| Formula | Space group | Case | Theory | Remark | Maximum stable charge state [e] | Lowest thermodynamically stable charge state [e] |
|---|---|---|---|---|---|---|
| α-As2Te3 | C2/m | Zr on As's site, on the 4i site with 6 Te neighbours at a mean 2.87 Å | r2SCAN+rVV10 with HSE06 band edges | a charge may not be stable; a further charge may be stable; this method missed its lab check | 1 | -1 |
| t-zirconium oxide | - | Ar interstitial | r2SCAN with HSE06 band edges | a lower state may be missing; the carriers may be the host's own; a further charge may be stable | 4 | -1 |